First-principles data

r²SCAN+rVV10 predicts that Cs3Al2As3 [P21/m] has an electrons per atom (filled shells, Cs 5p) of 5.9, a band centre from the valence band top (filled shells, Cs 5p) of -9.37 eV, an electrons per atom (filled shells, Al 3p) of 1.8, an electrons per atom (filled shells, As 4s) of 1.6, a band centre from the valence band top (filled shells, As 4s) of -9.70 eV and an electrons per atom (filled shells, As 4p) of 4.3.
DFT (r2SCAN) predicts that InTaF6 [Fm-3m] has an electrons per atom (filled shells, F 2p) of 5.5 and a band centre from the valence band top (filled shells, F 2p) of -4.18 eV.
DFT (r2SCAN) predicts that AmHf(BO3)2 [R-3c] has an electrons per atom (filled shells, B 2p) of 1.0, a band centre from the valence band top (filled shells, B 2p) of -8.68 eV, an electrons per atom (filled shells, O 2p) of 4.9 and a band centre from the valence band top (filled shells, O 2p) of -6.98 eV.
r²SCAN+rVV10 gives In2TeSe2 [I41md] an electrons per atom (filled shells, In 5s) of 1.0, a band centre from the valence band top (filled shells, In 5s) of -5.58 eV, an electrons per atom (filled shells, In 5p) of 1.6, an electrons per atom (filled shells, Te 5s) of 1.7, a band centre from the valence band top (filled shells, Te 5s) of -10.06 eV and an electrons per atom (filled shells, Te 5p) of 4.4.
DFT (r2SCAN) predicts that Mn5Co4Ru [P4/mmm] has an electrons per atom (filled shells, Mn 3d) of 5.7, a band centre from the Fermi level (filled shells, Mn 3d) of -2.22 eV, an electrons per atom (filled shells, Co 3d) of 7.9, a band centre from the Fermi level (filled shells, Co 3d) of -1.84 eV, an electrons per atom (filled shells, Ru 4d) of 7.4 and a band centre from the Fermi level (filled shells, Ru 4d) of -2.88 eV.
DFT (r2SCAN) gives La2GaAl3 [Pmm2] an electrons per atom (filled shells, La 5d) of 2.1, a band centre from the Fermi level (filled shells, La 5d) of -1.50 eV, an electrons per atom (filled shells, La 4f) of 0.1, a band centre from the Fermi level (filled shells, La 4f) of -1.33 eV, an electrons per atom (filled shells, Ga 4s) of 1.0 and a band centre from the Fermi level (filled shells, Ga 4s) of -6.59 eV.
DFT (r2SCAN) predicts that Cu2O(SeO3)-II has an electrons per atom (filled shells, Cu 3d) of 9.2, a band centre from the valence band top (filled shells, Cu 3d) of -2.28 eV, an electrons per atom (filled shells, Se 4p) of 2.1, a band centre from the valence band top (filled shells, Se 4p) of -5.76 eV, an electrons per atom (filled shells, O 2p) of 4.9 and a band centre from the valence band top (filled shells, O 2p) of -3.93 eV.
DFT (r2SCAN) gives Y2Rh3In [P-3m1] an electrons per atom (filled shells, Y 4d) of 2.0, a band centre from the Fermi level (filled shells, Y 4d) of -2.81 eV, an electrons per atom (filled shells, Rh 4d) of 8.4, a band centre from the Fermi level (filled shells, Rh 4d) of -2.55 eV, an electrons per atom (filled shells, In 5s) of 1.1 and a band centre from the Fermi level (filled shells, In 5s) of -6.45 eV.
r²SCAN+rVV10 gives NdTeCl [P4/nmm] an electrons per atom (filled shells, Nd 5d) of 1.8, an electrons per atom (filled shells, Te 5s) of 1.7, a band centre from the valence band top (filled shells, Te 5s) of -10.35 eV, an electrons per atom (filled shells, Te 5p) of 4.6, a band centre from the valence band top (filled shells, Te 5p) of -1.85 eV and an electrons per atom (filled shells, Cl 3p) of 5.4.
r²SCAN+rVV10 predicts that KSm2Sb3Se8 [Pnma] has an electrons per atom (filled shells, Se 4p) of 4.6 and a band centre from the valence band top (filled shells, Se 4p) of -2.50 eV.
DFT (r2SCAN) predicts that NpCuPO [P4/nmm] has an electrons per atom (filled shells, Np 6d) of 1.8, a band centre from the Fermi level (filled shells, Np 6d) of -4.80 eV, an electrons per atom (filled shells, Np 5f) of 4.0, a band centre from the Fermi level (filled shells, Np 5f) of -1.32 eV, an electrons per atom (filled shells, Cu 3d) of 9.7 and a band centre from the Fermi level (filled shells, Cu 3d) of -3.35 eV.
DFT (r2SCAN) predicts that GdVO4 [P4/nbm] has an electrons per atom (filled shells, Gd 5d) of 1.1, a band centre from the valence band top (filled shells, Gd 5d) of -3.21 eV, an electrons per atom (filled shells, Gd 4f) of 7.1, a band centre from the valence band top (filled shells, Gd 4f) of -2.61 eV, an electrons per atom (filled shells, V 3d) of 2.9 and a band centre from the valence band top (filled shells, V 3d) of -3.55 eV.